- MgO2 in Fm-3m, No. 225: DFT (PBE) average volume per atom 10 Å³/atom
- LiBaMn2F11 in I4/mcm: PBE+U formation enthalpy -2.9 eV/atom
- ilmenite-type MgSnO3 in R-3: DFT (PBEsol) calculated density 5.590 g/cm³, average distance from each atom to its closest neighbor 2.044 Å, cell parameter a 5.279 Å, unit cell dimension c 14.11 Å, mean bond length between the Sn site and its 6 nearest neighbours 2.088 Å [observed: a = 5.25, c = 14.09 Å (ilmenite, X-ray diffraction)]
- ordered TiSi0.625Ge0.375 in P2/m, No. 10: DFT (PBEsol) formation enthalpy -0.6 eV/atom
- ReSnS2Te2 in P-6m2, No. 187: DFT (PBE) N(E) within ~0.2 eV of EF 0.701 states/eV per atom
- WGe2 in I4/mmm, +0.75% uniaxial strain along [001]: MACE-MPA-0 (machine-learned potential) average volume per atom 16 Å³/atom
- Cs2Se in P63/mmc, No. 194, lattice fixed to that of Cs2S: HSE06@PBE computed Eg 3.0 eV
- ordered NbW0.5Mo0.5S4 in P-6m2, No. 187, uniaxial [11-20] strain of +0.5%: rev-vdW-DF2 cell parameter a 3.244 Å, unit cell dimension c 24.41 Å, calculated density 5.370 g/cm³, average distance from each atom to its closest neighbor 2.442 Å, minimum first-shell coordination distance d_min of Mo 2.424 Å, longest Mo–neighbour distance in the first coordination sphere 2.429 Å
- PbSn2Si in R3m, No. 160, lattice fixed to that of Sn2GeSi: DFT (r2SCAN) (remark: doubtful) N(E) within ~0.2 eV of EF 0.056 states/eV per atom
- B2 NiAl in Pm-3m, at 4.5 GPa: DFT (LDA) N(E) within ~0.2 eV of EF 0.388 states/eV per atom, mean Fermi velocity ⟨vF⟩ 7.324 10⁵ m/s
- PdNiGeSi in Pmn21, +1% biaxial strain in the (100) plane: DFT (r2SCAN) average volume per atom 14 Å³/atom
- VSiC2 in P3m1, No. 156, in the ferromagnetic phase: DFT (PBEsol) N(E) within ~0.4 eV of EF 0.520 states/eV per atom, spin polarization near the Fermi level 12.78 %, maximum atom-resolved spin moment 0.429 Bohr magnetons
- Sc3P2 in P4/m, No. 83, under biaxial strain of -1.5% in the (001) plane, other dimensions fixed: DFT (PBE) average distance from each atom to its closest neighbor 2.593 Å, minimum first-shell coordination distance d_min of Sc 2.535 Å, longest Sc–neighbour distance in the first coordination sphere 3.020 Å
- ordered SrHf0.5Ti0.5O3 in Amm2, No. 38, ε_biax = -1.5% in the (100) plane: MACE-MPA-0 (machine-learned potential) average volume per atom 13 Å³/atom
- Ca2Ni6P5 in I4/mmm, -1.5% uniaxial strain along [001]: DFT (r2SCAN) N(E) within ~0.4 eV of EF 0.513 states/eV per atom
- TaAlBa2O6 in P4/mmm, No. 123: DFT (PBE) (remark: doubtful) conduction-band effective mass 0.43 m_0
- Bi2PbTe4, nanosheet: HSE06@PBE computed Eg 1.4 eV
- ordered Mg0.375Hg0.625S0.875Se0.125 in P3m1, No. 156: DFT (PBEsol) calculated density 5.764 g/cm³, average distance from each atom to its closest neighbor 2.506 Å, cell parameter a 4.144 Å, unit cell dimension c 26.72 Å, mean bond length between the Hg site and its 4 nearest neighbours 2.562 Å
- Ta3Nb3AsP5 in Cm, -1.2% uniaxial strain along [001]: DFT (PBEsol) cell parameter a 11.84 Å, lattice parameter b 3.353 Å, unit cell dimension c 9.881 Å, calculated density 9.266 g/cm³, average distance from each atom to its closest neighbor 2.512 Å, minimum first-shell coordination distance d_min of Nb 2.491 Å
- ordered CsCuCl1.5Br1.5 in Cm, No. 8, uniaxial [010] strain of +1.6%: DFT (PBEsol) (remark: doubtful) net magnetization 0.2 μ_B/atom
- ordered WS1.5Se0.5 in Pmm2, No. 25: HSE06@PBE computed direct band gap 1.758 eV
- AlInO3 in R3m, No. 160: MACE-MPA-0 (machine-learned potential) formation enthalpy -2.1 eV/atom
- InSc3Y3N7 in R3m, No. 160: DFT (PBE) conduction-band effective mass 0.31 m_0
- Pt3ZrSi4 in Pm, No. 6, ε_biax = -1.5% in the (001) plane: WC N(E) within ~0.2 eV of EF 0.511 states/eV per atom